## Hf8C2N3 in C2/m, #12
TM results
remark: doubtful: it includes the strain energy of another functional's geometry
formation energy per atom: -1.21 eV per atom

## Zr5ZnPb3 in P63/mcm, #193
HSE06 results
average DOS within approximately ±0.4 eV of the Fermi level: 0.529 states/eV per atom